Crystal & System & Method & Remark & Result \\
\hline
SiCl$_{3}$CH$_{3}$(a) → CH$_{3}$(a) + SiCl$_{3}$(a) on the copper (111) surface & - & r²SCAN+rVV10//rev-vdW-DF2 & not checked against measurements & reaction energy (each species adsorbed separately) 0.22 eV \\
Ru–CH$_{3}$C(CH)C(CH$_{2}$)CH$_{3}$ bond cleavage in adsorbed Ru(CH$_{3}$C(CH)C(CH$_{2}$)CH$_{3}$) on Ru(10-15), with both fragments staying adsorbed & - & optB88-vdW//rev-vdW-DF2 & this method puts whole depositions too far uphill & reaction energy (each species adsorbed separately) 0.23 eV \\
TiBr$_{2}$* + H* → TiBr* + HBr* on the Si-terminated C49-TiSi$_{2}$(021) surface (lattice parameters a < c < b) & - & optB88-vdW//rev-vdW-DF2 & this method puts whole depositions too far uphill & reaction energy (each species adsorbed separately) 1.40 eV \\
elementary step SiH$_{2}$Cl$_{2}$* + * → SiH$_{2}$Cl* + Cl* on CoSi$_{2}$(111) with Si termination & - & optB88-vdW//rev-vdW-DF2 & not checked against measurements & reaction energy (each species adsorbed separately) -0.59 eV \\
cyclo[CCHCHCHCH]_ad + O_ad → cyclo[CCCHCHCH]_ad + OH_ad on the (110) surface of Mo & - & optB88-vdW//rev-vdW-DF2 & not checked against measurements & reaction energy (each species adsorbed separately) 0.61 eV \\
OH-terminated a-MoO$_{3}$ (4.1 OH/nm²) as a model for molybdenum native oxide & reaction Hf(NO3)4 → Hf(NO3)3* + NO3*, surface cell area 1.46 nm² & HSE06-D3(BJ)//r²SCAN+rVV10 & not checked against measurements; one patch of a glass that a learned potential made & reaction energy (from the separated reactants to the adsorbed products) 0.49 eV \\
BCl* + H* → HCl* + B* on Ir(111) & - & rev-vdW-DF2 & not checked against measurements & reaction energy (each species adsorbed separately) 1.80 eV \\
bare tungsten(110) & reaction Mo(CO)6 → Mo(CO)5* + CO*, surface cell area 1.13 nm² & optB88-vdW//r²SCAN+rVV10 & not checked against measurements & reaction energy (from the separated reactants to the adsorbed products, with the surface annealed) -5.06 eV \\